Simulation summary

compound, case, theory, remark, result
"In cluster of 6 atoms on the Si(111) surface, each top Si site bearing a single CH3", "lowest-energy structure found, unreacted with the surface", PBEsol, the same calculation in r2SCAN+rVV10 missed its lab check, "cluster binding energy per atom vs. separated adatoms on the surface (positive = bound) 1.54 eV; adatom detachment energy (one atom, final state an isolated adatom) 2.44 eV; average binding energy per atom of the supported cluster, free-atom reference (positive = bound) 1.76 eV; ΔE of fission into supported clusters of size 4 and 2 3.03 eV; ΔE of fission into supported clusters of size 3 and 3 3.50 eV"
"Re_4/SiO2(101) (α-cristobalite, 2.4 OSiMe3 nm⁻², 2.4 OH nm⁻²)", "lowest-energy structure found, unreacted with the surface", PBEsol, "the same calculation in r2SCAN+rVV10 missed its lab check; an atom lies within the surface; may include a change of the surface itself; a lower flat form between the capping groups may have been missed; rests on an intact structure that is metastable against reacting with the surface; a cluster changed between flat and heaped in this method; the flat form may be barely stable, or a saddle; the flat form isn't level", cluster binding energy per atom vs. separated adatoms on the surface (positive = bound) 4.19 eV
Zn 4-mer on monolayer hexagonal BN, "lowest-energy structure found, unreacted with the surface", HSE06+D3(BJ)//r²SCAN+rVV10, the same calculation in r2SCAN+rVV10 missed its lab check, "cluster binding energy per atom vs. separated adatoms on the surface (positive = bound) 0.13 eV; average binding energy per atom of the supported cluster, free-atom reference (positive = bound) 0.36 eV; ΔE of fission into supported clusters of size 2 and 2 0.34 eV"
cluster of 3 Ag atoms on a single layer of 1T-SnS2, "lowest-energy structure found, unreacted with the surface", r²SCAN+rVV10, this method missed its lab check, "cluster binding energy per atom vs. separated adatoms on the surface (positive = bound) 0.20 eV; adatom detachment energy (one atom, final state an isolated adatom) 0.88 eV; per-atom energy with the bulk metal as zero 1.21 eV; average binding energy per atom of the supported cluster, free-atom reference (positive = bound) 1.96 eV"
3-atom Nb cluster on the Cu(100) surface, "lowest-energy structure found, unreacted with the surface", PBEsol, the same calculation in r2SCAN+rVV10 missed its lab check, "cluster binding energy per atom vs. separated adatoms on the surface (positive = bound) 1.62 eV; adatom detachment energy (one atom, final state an isolated adatom) 2.12 eV; per-atom energy with the bulk metal as zero 1.69 eV"
supported silver cluster of 5 atoms on uncovered CoSi2(111) (Si-Co-Si trilayer-terminated), "lowest-energy structure found, unreacted with the surface", r²SCAN+rVV10, this method missed its lab check, "cluster binding energy per atom vs. separated adatoms on the surface (positive = bound) -0.30 eV; adatom detachment energy (one atom, final state an isolated adatom) -0.25 eV; per-atom energy with the bulk metal as zero 0.04 eV; average binding energy per atom of the supported cluster, free-atom reference (positive = bound) 3.13 eV; ΔE of fission into supported clusters of size 3 and 2 0.09 eV"
3-atom Ti cluster on TiN(111) capped by 1 ML NH occupying the N sites of the following layer, "energetically lowest form found, including reactive binding to the surface", r²SCAN+rVV10, "this method missed its lab check; it reacts with the surface, and a lower structure may well be missing; an idealized termination", cluster binding energy per atom vs. separated adatoms on the surface (positive = bound) 0.44 eV
Mo_6/m-WO3(001) (clean surface), "lowest-energy structure found, unreacted with the surface", HSE06+D3(BJ)//r²SCAN+rVV10, the same calculation in r2SCAN+rVV10 missed its lab check; an atom lies within the surface; includes the cost of raising sunken adatoms to the surface; rests on an intact structure that is metastable against reacting with the surface, cluster binding energy per atom vs. separated adatoms on the surface (positive = bound) 0.02 eV
cluster of 4 Fe atoms on a single layer of 1T-HfS2, "lowest-energy structure found, unreacted with the surface", PBEsol, the same calculation in r2SCAN+rVV10 missed its lab check, "cluster binding energy per atom vs. separated adatoms on the surface (positive = bound) -0.26 eV; adatom detachment energy (one atom, final state an isolated adatom) -0.11 eV; per-atom energy with the bulk metal as zero 1.24 eV; average binding energy per atom of the supported cluster, free-atom reference (positive = bound) 4.41 eV"
adsorbed tin cluster of 2 atoms on clean NiAl(110), "lowest-energy structure found, unreacted with the surface", r²SCAN+rVV10, this method missed its lab check, "cluster binding energy per atom vs. separated adatoms on the surface (positive = bound) 0.11 eV; adatom detachment energy (one atom, final state an isolated adatom) 0.23 eV; average binding energy per atom of the supported cluster, free-atom reference (positive = bound) 3.98 eV"
a 6-atom Sb cluster on Ag(111), "lowest form found, unreacted with the surface", PBEsol, "the same calculation in r2SCAN+rVV10 missed its lab check; a larger cell may hold a lower, longer shape", "cluster binding energy per atom vs. separated adatoms on the surface (positive = bound) 0.43 eV; adatom detachment energy (one atom, final state an isolated adatom) 0.41 eV; average binding energy per atom of the supported cluster, free-atom reference (positive = bound) 3.42 eV; ΔE of fission into supported clusters of size 4 and 2 0.33 eV; ΔE of fission into supported clusters of size 3 and 3 -0.05 eV"
a 3-atom Ta cluster on monolayer MoSe2, "lowest form found, unreacted with the surface", rev-vdW-DF2, the same calculation in r2SCAN+rVV10 missed its lab check; rests on an intact structure that is metastable against reacting with the surface, "cluster binding energy per atom vs. separated adatoms on the surface (positive = bound) 2.39 eV; adatom detachment energy (one atom, final state an isolated adatom) 4.52 eV; per-atom energy with the bulk metal as zero 3.54 eV; average binding energy per atom of the supported cluster, free-atom reference (positive = bound) 4.72 eV"
6-atom Mg cluster on the Ta(110) surface, "lowest-energy structure found, unreacted with the surface", RPBE, "the same calculation in r2SCAN+rVV10 missed its lab check; a larger cell may hold a lower, longer shape", "cluster binding energy per atom vs. separated adatoms on the surface (positive = bound) 0.00 eV; adatom detachment energy (one atom, final state an isolated adatom) 0.02 eV; per-atom energy with the bulk metal as zero -0.38 eV; average binding energy per atom of the supported cluster, free-atom reference (positive = bound) 1.72 eV; ΔE of fission into supported clusters of size 4 and 2 0.10 eV; ΔE of fission into supported clusters of size 3 and 3 0.15 eV"
adsorbed indium cluster of 4 atoms on clean InP(110), "lowest-energy structure found, unreacted with the surface", r²SCAN+rVV10, this method missed its lab check; the flat form isn't level, "cluster binding energy per atom vs. separated adatoms on the surface (positive = bound) 0.30 eV; adatom detachment energy (one atom, final state an isolated adatom) 0.44 eV; average binding energy per atom of the supported cluster, free-atom reference (positive = bound) 2.42 eV; ΔE of fission into supported clusters of size 2 and 2 0.75 eV"
Re_4 cluster on monolayer WS2, "lowest-energy structure found, unreacted with the surface", rev-vdW-DF2, the same calculation in r2SCAN+rVV10 missed its lab check; the intact adatom is only metastable; rests on an intact structure that is metastable against reacting with the surface, "cluster binding energy per atom vs. separated adatoms on the surface (positive = bound) 3.05 eV; adatom detachment energy (one atom, final state an isolated adatom) 4.51 eV"
"a 2-atom Bi cluster on W(110), with half a layer of O in threefold hollows (2×1)", "lowest form found, unreacted with the surface", RPBE, the same calculation in r2SCAN+rVV10 missed its lab check, "cluster binding energy per atom vs. separated adatoms on the surface (positive = bound) -0.03 eV; adatom detachment energy (one atom, final state an isolated adatom) -0.06 eV; average binding energy per atom of the supported cluster, free-atom reference (positive = bound) 2.30 eV"
adsorbed magnesium cluster of 2 atoms on clean RuO2(110), "lowest-energy structure found, unreacted with the surface", r²SCAN+rVV10, this method missed its lab check; the slab's magnetism may be an artefact, "cluster binding energy per atom vs. separated adatoms on the surface (positive = bound) -0.03 eV; adatom detachment energy (one atom, final state an isolated adatom) -0.05 eV; per-atom energy with the bulk metal as zero -1.69 eV; average binding energy per atom of the supported cluster, free-atom reference (positive = bound) 3.50 eV"
"a 2-atom Pd cluster on Mo(110), with half a layer of O in threefold hollows (2×1)", "lowest form found, including any reaction with the surface", r²SCAN+rVV10, "this method missed its lab check; may include a change of the surface itself; it reacts with the surface, and a lower structure may well be missing", "cluster binding energy per atom vs. separated adatoms on the surface (positive = bound) 0.21 eV; average binding energy per atom of the supported cluster, free-atom reference (positive = bound) 4.16 eV"
"Co_2 supported on the adsorbate-free In2O3(111) surface, bixbyite phase", "energetically lowest form found, including reactive binding to the surface", HSE06+D3(BJ)//r²SCAN+rVV10, "the same calculation in r2SCAN+rVV10 missed its lab check; it reacts with the surface, and a lower structure may well be missing", "cluster binding energy per atom vs. separated adatoms on the surface (positive = bound) 0.05 eV; average binding energy per atom of the supported cluster, free-atom reference (positive = bound) 2.72 eV"
Nb_6 adsorbed on pristine β-Mo2N(001), "lowest-energy structure found, unreacted with the surface", PBEsol, the same calculation in r2SCAN+rVV10 missed its lab check; rests on an intact structure that is metastable against reacting with the surface, "cluster binding energy per atom vs. separated adatoms on the surface (positive = bound) 0.80 eV; adatom detachment energy (one atom, final state an isolated adatom) 1.12 eV; per-atom energy with the bulk metal as zero 0.82 eV; ΔE of fission into supported clusters of size 4 and 2 1.37 eV; ΔE of fission into supported clusters of size 3 and 3 2.16 eV"